compound  space group  case  theory  ΔH_sol(Sc on Ti site) [eV]  heat of solution of scandium on the titanium sublattice at the solubility limit [eV]  Sc_Ti defect relaxation volume ΔV_rel [Å³]
Ti6CN2  P42/mnm  dilute Sc solute  r²SCAN  0.52  0.59  4.7